Simulation summary

crystal & symmetry & functional & result \\
\hline
MgMo6Se8 & No. 148 & r2SCAN & net spin moment 0.00 Bohr magnetons per atom \\
Cu2ZnO3 & No. 119 & a test of r²SCAN's magnetic order (no splitting calculated) & average altermagnetic spin splitting (HSE06) 0.000 eV \\
Sr2HfSe4 & Pbam & r²SCAN+rVV10 & formation energy from the elements -1.99 eV per atom \\
Mg2TeS & No. 122 & DD-RSH-CAM with spin-orbit coupling & calculated bandgap energy 4.01 eV \\